{"compound": "MnFe2Ni9", "space_group": "Cmmm", "method": "MACE-MPA-0 (machine-learned potential)", "remark": "without LO-TO splitting", "highest phonon wavenumber at q = 0 (without LO–TO splitting) [1/cm]": 274}
{"compound": "NiAs-type CrTe", "system": "-2% biaxial strain parallel to (0001)", "experimental value": "unstrained CrTe (NiAs type, P63/mmc): ordered moment = 2.45 μB (for Cr)", "method": "r²SCAN", "average DOS within approximately ±0.2 eV of the Fermi level [states/eV per atom]": 0.446, "mean magnitude of the group velocity on the Fermi surface [10⁵ m/s]": 4.177, "spin polarisation in the vicinity of the Fermi level [%]": 38.75, "maximum local spin moment [μB]": 3.753}
{"compound": "trigonal GeSb4Te7", "system": "uniaxially strained by -0.5% along [0001]", "method": "HSE06@PBE", "remark": "doubtful: the step to a band edge, which was taken from another method's bands, may not hold here", "theoretical direct band gap [eV]": 0.252}
{"compound": "ZrPdS4", "space_group": "P2/m", "method": "rev-vdW-DF2", "formation enthalpy [eV/atom]": -0.93}
{"compound": "Al4As3Sb", "space_group": "Cm", "method": "RPBE+D3", "theoretical electronic band gap [eV]": 1.02}
{"compound": "Co2WMoO8", "space_group": "#3", "system": "uniaxially strained by -1.2% along [100]", "method": "GGA-PBE", "maximum local spin moment [μB]": 2.547, "energy relative to the unstrained structure [meV per atom]": 0.836, "longitudinal stress in uniaxial tension (+) or compression (−) [GPa]": -1.798}
{"compound": "GaSe", "system": "sheet, +2.25% biaxial strain in its plane", "method": "PET-OMat-S (machine-learned potential)", "remark": "without LO-TO splitting", "highest phonon wavenumber at q = 0 (without LO–TO splitting) [1/cm]": 282}
{"compound": "LaScTiBiO6", "space_group": "#6", "system": "under 6 GPa", "method": "GGA-PBEsol", "maximum distance from O to its first-shell neighbors [Å]": 2.199, "dilatation ΔV/V [%]": -4.846}
{"compound": "Ba3CaBr8", "space_group": "Pm-3m", "method": "r²SCAN", "atomic volume [Å³ per atom]": 36.3}
{"compound": "SnSiC2", "space_group": "P3m1", "method": "PBEsol+D3(BJ)", "theoretical direct band gap [eV]": 1.856}
{"compound": "hexagonal close-packed Ni", "experimental value": "Ni (fcc): saturation moment per atom = 0.62 μB (total moment, extrapolated to 0 K, spontaneous magnetisation)", "method": "PW91", "net magnetic moment μ [Bohr magnetons per atom]": 0.62}
{"compound": "YFe3GaBi", "space_group": "#187", "system": "uniaxially strained by +3% along [1-100]", "method": "GGA-PBEsol", "average DOS within approximately ±0.4 eV of the Fermi level [states/eV per atom]": 0.678, "maximum local spin moment [μB]": 2.129, "energy relative to the unstrained structure [meV per atom]": 6.259, "longitudinal stress in uniaxial tension (+) or compression (−) [GPa]": 3.792}
{"compound": "Ba3ZrRu2O9", "space_group": "#194", "system": "ε_biax = -3.6% in the (0001) plane, all other strains zero", "method": "PET-OMAD-S (machine-learned potential)", "energy relative to the unstrained structure [meV per atom]": 38.38, "direction-averaged in-plane stress σip (positive for tension) [GPa]": -13.71}
{"compound": "VTaSe4", "space_group": "#187", "method": "PBE+D3(BJ)", "formation enthalpy [eV/atom]": -0.74}
{"compound": "Cd2SSe", "space_group": "Cm", "system": "Cm order with 44% unlike pairs", "method": "GGA-PBE", "atomic volume [Å³ per atom]": 27.9}
{"compound": "rock-salt LaN", "space_group": "Fm-3m", "system": "+1% biaxial strain in the (001) plane", "method": "PBE+D3(BJ)", "energy relative to the unstrained structure [meV per atom]": 2.926, "direction-averaged in-plane stress σip (positive for tension) [GPa]": 2.384}
{"compound": "InGaP2", "space_group": "#156", "system": "-2.4% biaxial strain parallel to (0001)", "method": "GGA-PBEsol", "strain along the (0001) plane normal [%]": 1.160}
{"compound": "Ga3AsP2O12", "space_group": "#5", "system": "-0.8% biaxial strain parallel to (001)", "method": "HSE06@PBE", "theoretical electronic band gap [eV]": 5.83}
{"compound": "Hf3SiO8", "space_group": "#25", "method": "GGA-PBEsol", "atomic volume [Å³ per atom]": 10.6}
{"compound": "K2MnS2", "space_group": "Ibam", "system": "-1.6% uniaxial strain along [100]", "method": "MACE-MPA-0+D3(BJ) (machine-learned potential)", "energy relative to the unstrained structure [meV per atom]": 0.443, "longitudinal stress in uniaxial tension (+) or compression (−) [GPa]": -0.347}
{"compound": "TaGe2Sb", "space_group": "#160", "method": "LDA", "atomic volume [Å³ per atom]": 20.1}
{"compound": "InGaSe2", "space_group": "#160", "method": "PBE+D3(BJ)", "atomic volume [Å³ per atom]": 26.7}
{"compound": "SnSiO4", "space_group": "#22", "system": "-3% biaxial strain parallel to (001)", "method": "MACE-MPA-0 (machine-learned potential)", "atomic volume [Å³ per atom]": 17.3}
{"compound": "HfSSe", "system": "sheet", "method": "PBE+SOC", "ionisation energy [eV]": 5.58}